| crystal | space group | theory | volume [Å³ per atom] |
|---|---|---|---|
| NaAg7O4 | R-3m | PBEsol | 17.5 |